First-principles data

the reaction Ta((CH3)3CNH)(NH2)* + H* → Ta(NH2)* + (CH3)3CNH2* on N-terminated ε-TaN(10-11) was studied in rev-vdW-DF2, where its transition-state Ta–N bond length for the bond being broken equals 2.56 angstrom, its r(N···H) of the newly forming bond in the transition structure equals 1.25 angstrom, its absolute value of the transition-state imaginary frequency, frozen slab equals 1042 cm-1, its net QTAIM charge on the adsorbate in the transition state equals -0.15 e and its zero-point energy correction to the forward activation energy equals -0.04 eV.